| compound | space group | method | a-axis length [angstrom] | cell parameter along the c axis [angstrom] |
|---|---|---|---|---|
| Cu2SSe | #156 | PBE | 3.885 | 17.12 |